an isolated Hf atom on a single MoS2 layer was studied in r²SCAN+rVV10, where its distance to the nearest S atom (at the easiest hop's saddle) equals 2.35 Å, its height above the clean surface's outermost atom (at the easiest hop's saddle) equals 1.62 Å, its Bader charge (at the easiest hop's saddle) equals 1.18 e and its magnitude of its Hirshfeld spin moment (at the easiest hop's saddle) equals 1.90 μB.